Computed values

With harmonic transition-state theory on rev-vdW-DF2, we obtain for CCN* -> C2* + N* on RhSi(011) with the MnP structure, Si-terminated, in the b < a < c setting (remark: this method missed its lab check on barriers) a log₁₀ of the forward rate constant k<sub>f</sub> (s⁻¹) at 200 °C of -12.9, a log₁₀ of the forward rate constant k<sub>f</sub> (s⁻¹) at 300 °C of -8.4, a log₁₀ of the forward rate constant k<sub>f</sub> (s⁻¹) at 400 °C of -5.2 and a log₁₀(k_−1/s⁻¹), reverse step, per site with θ = 1 for each reacting adsorbate, T = 300 °C of 2.8.